Computed values

An O atom (neighbours Ga at 1.89 Å (which has 4 O), Ga at 1.89 Å (4 O), Ga at 1.94 Å (3 O); 3.2 Å from the defect) at an O vacancy holding one H (charge 0; as H on metal; the missing O was bonded to 1 In and 2 Ga; nearest metals Ga at 1.8 Å, Ga at 2.0 Å, In at 2.1 Å, Ga at 3.6 Å and Ga at 3.6 Å) in amorphous In-Ga-O with In:Ga = 1:5 was studied in LAK on r²SCAN geometries (remark: a learned potential made the glass; it may ionize in a larger cell; this form is never the stable one in HSE06), where its s contribution to the local spin moment in the PAW sphere equals 0.009 electrons and its p spin population ρ_p inside the atom's PAW sphere equals 0.038 electrons.
Within DFT-r2SCAN, an In atom (neighbours O at 2.02, 2.11, 2.12, 2.13 and 2.21 Å; nearest metal Ga at 3.01 Å; 2.69 Å from the defect) at interstitial H (charge 0; as H on metal; nearest metals In at 2.1 Å, In at 2.7 Å, In at 2.8 Å, Zn at 3.0 Å and In at 3.4 Å) in amorphous InGaZnO4 of low density (5.53 g/cm³) (remark: a learned potential made the glass; this form is never the stable one in HSE06) is found to have a s contribution to the local spin moment in the PAW sphere of -0.004 electrons, a p spin population ρ_p inside the atom's PAW sphere of -0.005 electrons and an on-site d spin population (PAW sphere) of -0.001 electrons.